Calculated properties

* wurtzite AlP (P63mc), at 1.5 GPa: PBE0@PBE theoretical smallest direct gap 3.947 eV [measured: AlP (F-43m) at ambient pressure: smallest direct gap = 3.6 eV (298 K, at zone centre)]
* Cs2PbSnI6 (P4/m): DFT-PBEsol energy of formation -1.16 eV per atom
* CsCl-type YZn, +1% isotropic strain within the (111) plane: PET-MAD-S 1.6 (machine-learned potential) lowest optical phonon at the zone centre (negative if imaginary) 136.2 cm⁻¹
* IrSi2 (Fm-3m), ε_[001] = +2.4%, uniaxial: DFT-PBEsol lowest optical phonon at the zone centre (negative if imaginary) 266.7 cm⁻¹
* Li7AgO4 (P-43m), constrained to the NaLi7O4 lattice: PBE+D2 mean electron mass 0.63 electron masses
* HfZrS4 (P-3m1), -1.6% uniaxial strain along [1-100]: LDA (VWN) hole mass (harmonic mean over directions) 0.572 m_e
* ZnAl7 (R-3m): PET-MAD-S 1.6 (machine-learned potential) lowest optical phonon at the zone centre (negative if imaginary) 52.19 cm⁻¹
* GeAs2STe3, sheet: HSE06@PBE (remark: doubtful: the step to a band edge, which was taken from another method's bands, may not hold here) theoretical smallest direct gap 0.262 eV